Simulation summary

LAK on r2SCAN geometries predicts that a Zn atom (bonded to 4 O; 3.55 Å from the defect) at an O vacancy (charge +2; the missing O was bonded to 1 In and 2 Ga; nearest metals In at 2.3 Å, Ga at 2.5 Å, Zn at 2.9 Å, Ga at 3.1 Å and Ga at 3.5 Å) in a-InGaZnO<sub>4</sub> (low density, 5.53 g/cc) (remark: such values missed their lab check; a learned potential made the glass) has a quadrupole coupling C_Q of ⁶⁷Zn of -12.2 MHz.
rev-vdW-DF2 gives CCCC* → CCC* + C* on Al-terminated Al<sub>3</sub>Ti(110) (remark: this method missed its lab check; the surface itself rearranges) an activation barrier from the adsorbed reactant of 0.62 eV.
HSE06 + Boltzmann transport with a constant mean free path predicts that orthorhombic La<sub>3</sub>Pd<sub>5</sub>Si (Imma, orthorhombic) (at the r2SCAN equilibrium geometry, lattice constants ordered a < c < b) (remark: not checked against measurements) has a transverse orbital magnetoresistance Δρ/ρ (averaged over three axes, with field times mean free path at 100 T nm) of 3.0 %, a transverse orbital magnetoresistance Δρ/ρ (averaged over three axes, with field times mean free path at 1000 T nm) of 74 %, a longitudinal orbital magnetoresistance Δρ/ρ (averaged over three axes, with field times mean free path at 100 T nm) of 1.6 % and a longitudinal orbital magnetoresistance Δρ/ρ (averaged over three axes, with field times mean free path at 1000 T nm) of 31 %.
PBEsol on r2SCAN+rVV10 geometries gives a freestanding rutile-type TiO<sub>2</sub> (P42/mnm) nanosheet with (101) faces and a thickness of 7 cation layers (unpassivated) (remark: not checked against measurements; these methods wrongly put other TiO2 phases below rutile) an energy relative to the bulk rutile (P42/mnm) phase of 256.9 meV per cation.
ωB97M-V//ωB97X-D3(BJ) predicts that the gas-phase dissociation SiFBr2⁻ → SiBr2⁻ + F (remark: not checked against measurements) has a dissociation energy at 0 K of 6.24 eV.
r2SCAN+rVV10 predicts that a Hf atom (in Cl3Hf; bonded to 3 Cl, and to 2 Co of the surface) of the adsorbed product of the step HfCl4 → HfCl3* + Cl* on clean Co(0001) surface (adsorbed at an areal density of 1.19/nm²) (remark: the product may have lower forms) has a shortest bond length Hf-Cl of 2.35 Å, a longest bond length Hf-Cl of 2.38 Å, a shortest bond length Hf-Co (to the surface) of 2.36 Å, a longest bond length Hf-Co (to the surface) of 3.13 Å and a height above the adsorbate-free surface's top heavy atom of 2.2 Å.
rev-vdW-DF2 predicts that Al(acac) adsorbed on Al-terminated θ-CuAl2(001) (acac: acetylacetonate) (remark: this method missed its lab check; the surface itself rearranges) has a formation energy (against Al(s), CH4(g), H2O(g) and H2(g)) of 3.00 eV.
CCSD(T)//PBE0-D3(BJ) predicts that the gas-phase reaction SnMe3(NMe2) → SnMe2(NMe2) + Me has a bond dissociation enthalpy at 298 K of 278.2 kJ/mol.